r²SCAN+SOC predicts that a (100) slab of Ba3Pb5 in Cmcm, #63 (11.1 Å thick) has a N(E) within ~0.2 eV of E_F of 0.621 states/eV per atom.
SevenNet-l3i5 (machine-learned potential) predicts that FePdAl2 in P4/mmm, #123 has a bulk elastic modulus of 228 GPa.
HISS predicts that a sheet of NiCl2 in P63mc (3 layers) has an ionization energy of 8.79 eV.
HSE gives the (110) surface of Mg2Zn3Ga4 in Fmmm (4.4 Å film) (remark: doubtful: the cells may differ in a second way, such as a distortion that only some of them made, so their differences needn't come from the stated change) a N(E) within ~0.2 eV of E_F of 0.216 states/eV per atom.
HSE predicts that Ta10W8CoRu in I4/mmm, #139 (remark: doubtful: it includes the strain energy of another functional's geometry) has a formation energy of -0.12 eV atom⁻¹.
r²SCAN predicts that a Nb-on-Zr substitution (Nb_Zr) in AlB2-type zirconium diboride (site fraction 1/8) has a N(E) within ~0.4 eV of E_F of 0.144 states/eV per atom.
mBEEF gives a Cd-on-Al substitution (Cd_Al) in CsCl-type PdAl (site fraction 1/16) a substitution energy of 1.37 eV.
r²SCAN gives Mg3BeTe4 in P-43m, #215 a volume per atom of 30.7 A^3/atom.
rVV10 predicts that a freestanding sheet of manganese(II) fluorosulfate (MnS2O6F2) in P-3, #147 (layer number N = 1) has an electron affinity (EA) of 3.77 eV.
HISS gives a (010) slab of V3B4 in Immm, #71 (4.5 Å thick) an E_vac − E_F of 4.62 eV.
GGA-PBEsol predicts that a P-on-Pd substitution (P_Pd) in kotulskite (palladium monotelluride) in P63/mmc, #194 (site fraction 1/16) has a substitution energy of 1.58 eV.
HSEsol predicts that Al substituting for Sn (site 2 of 3) in CaNb6Sn6 in P6/mmm (1 in 18) has a N(E) within ~0.4 eV of E_F of 0.388 states/eV per atom.
MACE-MPA-0 (machine-learned potential) gives a neutral vacancy on the Pu sublattice (V_Pu) in PuOsB4 in Cmmm, #65 (24-site supercell, all Δμ = 0 relative to the elemental phases) (remark: not the ground state) a formation enthalpy of 4.82 eV.
vdW-DF-cx gives ZrSnSe4 in Imm2 (remark: doubtful: it includes the strain energy of another functional's geometry) a formation energy of -0.85 eV atom⁻¹.
HSE predicts that a (010) slab of CaLaCuTe3 in P21/m, #11 (8.6 Å thick) has a computed electronic band gap of 2.05 eV.
HSE predicts that a Re-on-Ti substitution (Re_Ti) in L12 TiRh3 (site fraction 1/8) has a substitution energy of 1.88 eV.